Calculated properties

| formula | symmetry | case | method | remark | result |
|---|---|---|---|---|---|
| monoclinic gallium(III) oxide | - | interstitial hydrogen (H_i), ground-state structure at each charge state q | DFT-r2SCAN | not checked against measurements | lowest principal value of the elastic dipole (positive if it expands the crystal) (charge +1, Fermi level at the valence band top) 2.4 eV; middle principal value of the elastic dipole (positive if it expands the crystal) (charge +1, Fermi level at the valence band top) 2.5 eV; highest principal value of the elastic dipole (positive if it expands the crystal) (charge +1, Fermi level at the valence band top) 4.2 eV |
| 4H-SiC | P63mc | Co on Si's site, in its lowest form at each charge | DFT-r2SCAN | the spin is unsure; not checked against measurements | lowest principal value of the elastic dipole (positive if it expands the crystal) (charge -1, Fermi level at the valence band top) 2.4 eV; middle principal value of the elastic dipole (positive if it expands the crystal) (charge -1, Fermi level at the valence band top) 4.2 eV; highest principal value of the elastic dipole (positive if it expands the crystal) (charge -1, Fermi level at the valence band top) 8.0 eV |
| monoclinic hafnia | - | interstitial gold (Au_i), ground-state structure at each charge state q | DFT-r2SCAN | a doubtful state; not checked against measurements | lowest principal value of the elastic dipole (positive if it expands the crystal) (charge -1, Fermi level at the valence band top) 10.1 eV; middle principal value of the elastic dipole (positive if it expands the crystal) (charge -1, Fermi level at the valence band top) 19.2 eV; highest principal value of the elastic dipole (positive if it expands the crystal) (charge -1, Fermi level at the valence band top) 24.1 eV |
| wurtzite AlN | P63mc | interstitial Hf, in the lowest form on its migration path | DFT-PBEsol | a rival form or path lies close; not checked against measurements | lowest principal value of the elastic dipole (positive if it expands the crystal) (charge +2, Fermi level at the valence band top) 21.0 eV; middle principal value of the elastic dipole (positive if it expands the crystal) (charge +2, Fermi level at the valence band top) 21.5 eV; highest principal value of the elastic dipole (positive if it expands the crystal) (charge +2, Fermi level at the valence band top) 40.9 eV |